Simulation summary

Co4Pd4PtNi4 [I4/m] | PET-OMat-S (machine-learned potential) | elastic stiffness constant C$_{44}$ 105.2 GPa | maximum zone-centre phonon frequency ω$_{max}$ of the modelled cell 250.9 cm^-1 | alloy formation enthalpy from the I4/m parent compounds Co$_4$Pt$_5$Ni$_4$ and Co$_4$Pd$_5$Ni$_4$ 11.33 meV per atom | isotropic Poisson ratio (VRH) 0.315 | isotropic aggregate V$_P$ 4.948 km/s | S-wave velocity of the polycrystalline material 2.570 km/s
Na2ScSbTe4 [P2/m], neutral Na vacancy (site 1 of 2), 32-atom cell | r2SCAN | mean outward relaxation of the nearest neighbours around the defect -0.004 angstrom | largest displacement of a host atom 0.111 angstrom
Ti3Ni4 [R-3], La substituting for Ti, 1 in 12 | r²SCAN+rVV10 (remark: doubtful: it includes the strain energy of another functional's geometry) | substitution energy 1.4 eV
Sn$_3$FeLa(100) surface [I4mm], 7.0 Å film | HSE06 | theoretical band gap 0.0 eV
Ni$_9$La$_2$Si [Cmmm] | PBEsol | a-axis length 5.038 angstrom | cell parameter along the b axis 8.320 angstrom | unit-cell parameter c 7.860 angstrom
Ni5Ga4Al [P4/mmm] | HSE06 | D(E) averaged from about 0.2 eV below to about 0.2 eV above E$_F$ 0.278 states/eV per atom
LuSeO$_3$F [P2$_1$/m] | HSE06 | theoretical band gap 5.5 eV
La8AgSn2 [C2/m], (010) surface, 8.0 Å film | PBEsol | E$_{vac}$ − E$_F$ 3.2 eV